{"compound": "V2HfTa2C5", "space_group": "Immm", "system": "+1.6% biaxial strain in the (010) plane", "method": "GGA-PBEsol", "remark": "doubtful: the k-mesh, or the interpolation on it, may be too coarse", "DOS within ~0.2 eV of EF [states/eV per atom]": 0.381}
{"compound": "monoclinic TaNbSe5", "space_group": "Pm, No. 6", "method": "LDA", "DOS within ~0.2 eV of EF [states/eV per atom]": 0.614}
{"compound": "CaZrO3", "space_group": "P4mm", "method": "MACE-MPA-0 (machine-learned potential)", "remark": "doubtful: it relaxed to a cell whose proportions differ from the given one's by over 8%", "formation energy [eV/atom]": -3.30, "observed": "CaZrO3 (Pnma): formation enthalpy = -1766.9 kJ/mol (298 K)"}
{"compound": "Sc4O3Se3", "system": "sheet", "method": "MACE-MPA-0 (machine-learned potential)", "formation energy [eV/atom]": -2.48}
{"compound": "TiNiGe", "space_group": "F-43m", "system": "on the lattice of TiNiSn", "method": "GGA-PBE", "largest atomic spin magnetic moment [μ_B]": 0.000, "Poisson's ratio νH in the Hill approximation": 0.177, "vL (polycrystal) [km/s]": 5.057, "transverse elastic wave velocity in the polycrystal [km/s]": 3.167, "elastic Debye temperature θD [K]": 399.6}
{"compound": "orthorhombic VTaO4", "space_group": "Cmc21, No. 36", "system": "at 10 GPa", "method": "mBJ", "largest atomic spin magnetic moment [μ_B]": 1.778}
{"compound": "hexagonal indium", "space_group": "P63/mmc, No. 194", "method": "LDA", "DOS within ~0.2 eV of EF [states/eV per atom]": 0.445}
{"compound": "tetragonal LaScGa2O6", "space_group": "I-42m, No. 121", "method": "r2SCAN+rVV10", "effective mass of electrons [m_0]": 1.49}